Computed values

Compound	Symmetry	Functional	Elastic stiffness coefficient c13 [GPa]	Elastic stiffness coefficient c33 [GPa]	Elastic stiffness coefficient c44 [GPa]	Poisson's ratio νH in the Hill approximation
TiNbPd2	P4/mmm	GGA-PBEsol	149.5	321.9	105.1	0.336